VS$_2$ [P6$_3$mc, no. 186] was studied in r²SCAN+rVV10, where its plasma frequency equals 0.43 eV, its rms Fermi velocity equals 1.49 ×10⁵ m/s, its resistivity times mean free path equals 587 ×10⁻¹⁶ Ω m², its lowest plasma frequency equals 0.10 eV, its highest plasma frequency equals 0.52 eV and its resistivity times mean free path along best axis equals 401 ×10⁻¹⁶ Ω m².